DFT results

Mg4CdZnO6 (space group Pm); PBEsol0; mean atomic volume 15.0 A^3/atom
Cd2SeTe (space group R-3m); DFT (LDA); mean atomic volume 23.6 A^3/atom
palladium(IV) chloride (PdCl4) (space group I41md); r2SCAN+SOC; mean atomic volume 22.9 A^3/atom
TaMoSSe3 (space group P3m1); HSE06+D3(BJ); mean atomic volume 19.1 A^3/atom
LaAuCuGa (space group R3m); r2SCAN+rVV10; mean atomic volume 20.8 A^3/atom
Rb2MgI4 (space group I4/mmm); MACE-MPA-0 (machine-learned potential); mean atomic volume 45.5 A^3/atom
Hf2RuRh (space group P4/mmm); PET-OMat-S (machine-learned potential); mean atomic volume 17.2 A^3/atom
MoVIr2 (space group P4/mmm); DFT-PBEsol; mean atomic volume 14.0 A^3/atom
ZrV2C (space group Cmcm); optB88-vdW; mean atomic volume 12.9 A^3/atom
Ta4Nb4CoRu (space group Cmmm); DFT-PBEsol (remark: doubtful: it relaxed to a cell whose proportions differ from the given one's by over 8%); mean atomic volume 16.4 A^3/atom
HfZr3Pd2 (space group P4mm); HISS; mean atomic volume 19.9 A^3/atom
CsKLi2Te2 (space group P-3m1); PET-OMAD-S+D3(BJ) (machine-learned potential); mean atomic volume 29.7 A^3/atom